With PBE+D3(BJ), we obtain for PbHfN₂ (space group #156) (on the lattice of PbTiN2) a mean nearest-neighbour distance of 2.087 Å and a ⟨d_NN⟩ (Hf site, 4-fold coordination) of 2.022 Å.

With optB86b-vdW, we obtain for CdZn₂O₃ (space group #156) (remark: doubtful: so small a gap may close between the k-points) a calculated band gap of 0.02 eV.